Calculations on AlNi₅Co (I4mm) with OFR2 (remark: doubtful: it includes the strain energy of another functional's geometry) yield a formation energy of -0.14 eV/atom.